* Mg3BN3 (P6_3/m, no. 176), pressurized to 9 GPa: DSH calculated smallest direct gap 4.585 eV
* CO2 (P4_2/mnm, no. 136), pressurized to 2 GPa: HSE06+D3 calculated smallest direct gap 9.039 eV